Simulation summary

Compound; Case; Functional; Remark; Isotropic HFCC for ¹³C [MHz]; ¹³C anisotropic hyperfine parameter b (A∥ = a + 2b) [MHz]
4H-carborundum; Ni dopant on a Si site (NiSi), 4H polytype, charge -2, spin 1, on the hexagonal site of Si, about C3v symmetry, nucleus: C with 4 Si at 1.87 to 1.91 Å, 4.74 Å from the atom with the most spin, mean of 3 alike; r2SCAN on HSE06 geometries; in a test radical the isotropic part was over 25% off the all-electron value; 0.91; 0.29